DFT results

compound & symmetry & theory & formation energy per O atom by the RPA [eV] \\
\hline
rhodium sesquioxide & R$\bar{3}$c & derived from the RPA on formation and cohesion (on r2SCAN's orbitals) & -1.35 \\
BaHf(BO$_{3}$)$_{2}$ & R$\bar{3}$c & derived from the RPA on formation and cohesion (on r2SCAN's orbitals) & -5.36 \\